DFT results

TM run on CoPtNi4Al8 (P2/m, monoclinic) (remark: doubtful: it includes the strain energy of another functional's geometry) finished: formation energy = -0.61 eV per atom
DFT (PBEsol) run on CuCNTe (P63mc, hexagonal) finished: formation energy = 0.38 eV per atom
DFT-LDA run on C7H6N4Se3 (P-1, triclinic) (remark: doubtful: it includes the strain energy of another functional's geometry) finished: formation energy = 0.08 eV per atom
DFT (PBEsol) run on Rh4Zn3Sn (I4/mmm) finished: formation energy = -0.48 eV per atom
DFT (PBEsol) run on NbAlW2Ru4Co8 (I4mm, tetragonal) finished: formation energy = -0.10 eV per atom
MS-PBEl run on Cu3As (Pm-3n, cubic) finished: formation energy = 0.08 eV per atom; vs experimental value: Cu3As (phase not stated): formation enthalpy = -2.8 kcal/mol (298 K)
SG4 run on AgLiAl2Te4 (I-4, tetragonal) finished: formation energy = -0.42 eV per atom
HSE06 hybrid DFT run on Sr2RuFeS6 (C2/m, monoclinic) (remark: doubtful: it includes the strain energy of another functional's geometry) finished: formation energy = -0.90 eV per atom
rev-vdW-DF2 run on PtMo2Se4Te2 (P3m1, trigonal) finished: formation energy = -0.25 eV per atom
WC run on In2Sc3AlN6 (Pm, monoclinic) finished: formation energy = -1.34 eV per atom
SCAN run on K2PtI3Br (Amm2, orthorhombic) finished: formation energy = -1.22 eV per atom
SOGGA run on ScTiMn4 (P4/mmm, tetragonal) finished: formation energy = -0.06 eV per atom
PET-OMat-S (machine-learned potential) run on FeRh2Zn (P4/mmm, tetragonal) finished: formation energy = -0.25 eV per atom
OFR2 run on SrPt2Zn3 (C2/m, monoclinic) (remark: doubtful: it includes the strain energy of another functional's geometry) finished: formation energy = -0.58 eV per atom
r2SCAN meta-GGA run on Pb2LiCuS2F2 (P-4m2, tetragonal) finished: formation energy = -1.46 eV per atom
MACE-MPA-0 (machine-learned potential) run on NaSbTe2 (C2/c) finished: formation energy = -0.48 eV per atom